Computed values

[Ga(NH₃)(OH)(H₂O)₄]2+ in water, octahedral coordination, spin singlet
functional: B3LYP-D4/C-PCM with no outer waters
highest harmonic frequency: 3818 1/cm

water-solvated dianion C₇H₃NO₄²⁻, singlet; ligand, in any protonation state: dipicolinate
functional: B3LYP-D4/C-PCM with no outer waters
highest harmonic frequency: 3232 1/cm

[Cu(C₂H₇NO)₂]+ in aqueous media, linear, singlet, ligand bound by 2 amine N, protonated at alcohol O ×2; ligand, in any protonation state: ethanolamine
functional: B3LYP-D4/C-PCM with no outer waters
highest harmonic frequency: 3795 1/cm

[Sn(C₃H₄N₂)(OH)(H₂O)]+ in aqueous media, distorted trigonal pyramidal, singlet, ligand bound by 1 ring N, protonated at ring N; ligand, in any protonation state: imidazole
functional: B3LYP-D4/C-PCM with no outer waters
highest harmonic frequency: 3799 1/cm